zincblende GeSi [F-43m], substitutional Ir on the Si site (Ir_Si), ordered structure, +1 charge state / r2SCAN meta-GGA / Ir displacement from the ideal lattice site: 0.00 Å